Calculated properties

Within HSE06, a neutral copper vacancy in tetragonal Zr2CuS4 (space group I41/amd) (28 atoms/cell) is found to have a mean density of states in a window of roughly ±0.4 eV centred on E_F of 0.292 states/eV per atom.
Within PBEsol, cobalt substituting for iron (site 2 of 2) in rhombohedral ScBiFe2O6 (space group R3) (with 12.5% cobalt) is found to have a mean density of states in a window of roughly ±0.4 eV centred on E_F of 0.440 states/eV per atom, a spin polarization near the Fermi level of -83.62 %, a cell spin magnetic moment of 23 μ_B and a largest atomic spin magnetic moment of 3.360 μ_B.